We ran r2SCAN on the Ce-Pt compound CePt8 (space group I4/mmm) and found that its calculated band gap is 0.00 eV.

We ran an optimally tuned hybrid with spin-orbit coupling on lithium lanthanum indium selenide (Li2LaInSe4) (space group I-42m) and found that its calculated band gap is 2.79 eV.

When GdPaO4 (space group Pmmn) is calculated with r2SCAN, the calculated band gap is 3.21 eV.

When Ge2TeI2 (space group R-3m) is calculated with an optimally tuned hybrid with spin-orbit coupling, the calculated band gap is 1.26 eV.